Simulation summary

titanium tungsten boride (Ti2WB2) (space group No. 127) by DFT (PBEsol) (remark: without LO-TO splitting) → ω_max(Γ) 675 1/cm
Rb2LiIrI2Br4 (space group No. 12) by DFT (PBEsol) → static relative permittivity 8.9
potassium titanium hydride (K2TiH6) (space group No. 189) by PET-OMat-S+D3(BJ) (machine-learned potential) → E_form -0.31 eV/atom
cadmium zinc oxide (CdZnO2) (space group No. 122) by DFT-LDA → volume per atom 13.3 A^3/atom
francium gallium oxide (FrGaO2) (space group No. 122), (001)-plane biaxial strain: -3.6%, cell clamped out of plane by DFT (PBEsol) → computed bandgap energy 3.23 eV
lanthanum silver oxide (La2Ag2O5) (space group No. 12), at 4 GPa by DFT (r2SCAN) → DOS near E_F (about ±0.2 eV) 0.262 states/eV per atom
In7NP6 (space group No. 119) by TASK → computed lowest direct band-gap energy E_dir 1.140 eV
δ′-Ti2N (space group I41/amd), -2% biaxial strain in the (100) plane by DFT (r2SCAN) → lowest zone-centre optic mode frequency (negative when imaginary) 220.9 1/cm